SevenNet-0 (machine-learned potential) predicts that monoclinic Ti2NbN3 [No. 12] has a bulk modulus of 265 GPa.
MACE-MPA-0 (machine-learned potential) predicts that monoclinic Mg6CoNi2 [No. 3] has a bulk modulus of 61 GPa.
r2SCAN+D3(BJ) gives monoclinic NaScZn4N4 [No. 10] a bulk modulus of 142 GPa.
DFT (PBEsol) predicts that ScAl2In3N6 [Cm] has a bulk modulus of 155 GPa.
DFT (LDA) predicts that cubic ordered Si0.875Ge0.125 [No. 215] has a bulk modulus of 94 GPa.
PET-MAD-S 1.6 (machine-learned potential) gives monoclinic AuBiTe4 [No. 10] a bulk modulus of 27 GPa.
PET-OMat-S (machine-learned potential) predicts that monoclinic Ir3TeSe5 [No. 8] has a bulk modulus of 90 GPa.
PET-OMat-S (machine-learned potential) predicts that Ru4Cu3Al3 [C2/m] has a bulk modulus of 180 GPa.
SevenNet-l3i5 (machine-learned potential) gives monoclinic Ca2ZrTiO6 [No. 12] a bulk modulus of 161 GPa.
DFT (r2SCAN) predicts that Si3Ge5 [P-43m] has a bulk modulus of 81 GPa.
MEAM (force field) gives L12 NiPt3 a bulk modulus of 263 GPa.
rigid-ion Morse (force field) gives Al4SnSiO10 [Amm2] (remark: doubtful: it relaxed to a cell whose proportions differ from the given one's by over 8%) a bulk modulus of 198 GPa.
PET-OMAD-S (machine-learned potential) gives rhombohedral AgHf2N3 [No. 166] a bulk modulus of 187 GPa.
r2SCAN+D4 predicts that trigonal AlGaTeSe [No. 156] has a bulk modulus of 27 GPa.
PET-OMat-S (machine-learned potential) gives hexagonal MgMn6AlGa2As3 [No. 187] a bulk modulus of 116 GPa.
PET-OMAD-S (machine-learned potential) predicts that orthorhombic SnCSi10 [No. 21] has a bulk modulus of 94 GPa.
DFT (PBE) predicts that PdPtCu6 [Fm-3m] has a bulk modulus of 159 GPa.
MACE-MPA-0 (machine-learned potential) gives tetragonal ordered Si1.5Ge0.5C [No. 119] a bulk modulus of 144 GPa.
PET-OMAD-S (machine-learned potential) gives triclinic HfWO4 [No. 2] a bulk modulus of 241 GPa.
SevenNet-l3i5 (machine-learned potential) gives tetragonal Pd5Au3 [No. 139] a bulk modulus of 157 GPa.
PET-OMAD-S (machine-learned potential) predicts that monoclinic Ge2SnN4 [No. 6] has a bulk modulus of 102 GPa.
SevenNet-l3i5 (machine-learned potential) predicts that orthorhombic SnGeSi4 [No. 44] has a bulk modulus of 66 GPa.
DFT (PBE) predicts that tetragonal MgCdZn2O4 [No. 139] has a bulk modulus of 140 GPa.
DFT (PBEsol) predicts that CuAu-ordered In0.5Ga0.5P [No. 115] has a bulk modulus of 75 GPa.
SevenNet-0 (machine-learned potential) predicts that trigonal Al3N2P [No. 156] has a bulk modulus of 126 GPa.
SevenNet-l3i5 (machine-learned potential) predicts that monoclinic IrCS4 [No. 14] has a bulk modulus of 31 GPa.
MACE-MPA-0 (machine-learned potential) gives orthorhombic Al2SnO5 [No. 63] a bulk modulus of 174 GPa.
PET-MAD-S 1.6 (machine-learned potential) predicts that rhombohedral Hf2Zr2C3N [No. 166] has a bulk modulus of 220 GPa.
MACE-MPA-0 (machine-learned potential) gives trigonal In3PbAl8 [No. 164] (remark: doubtful: it relaxed to a cell whose proportions differ from the given one's by over 8%) a bulk modulus of 51 GPa.
DFT (PBEsol) predicts that Mg2GeSiN4 [P21] has a bulk modulus of 166 GPa.
DFT (LDA) gives rhombohedral Sc2O3 [No. 167] a bulk modulus of 200 GPa. In experiments on Sc2O3 (Ia-3), the bulk modulus is 154 GPa.
MACE-MPA-0+D3(BJ) (machine-learned potential) gives monoclinic Ga5AlSbAs5 [No. 3] a bulk modulus of 69 GPa.